Computed values

1. thermal ALD of HfSi on Si-terminated HfSi(210) (axes b < c < a) from HfCp2Cl2, then SiH2Cl2, doses: 10 Pa for 2 s then 100 Pa for 10 s, with 5 s purges: a mean-field microkinetic model on optB88-vdW//rev-vdW-DF2 (worse than guessing on published processes) (remark: this model missed its lab check; the model has no sink for the precursor's carbon, so any that stays limits growth; no growth of HfSi; that may be false, as this functional puts deposition too far uphill) net Hf deposition per ALD cycle at 200 °C 0.00 atoms/nm², net Si deposition per ALD cycle at 200 °C 0.00 atoms/nm²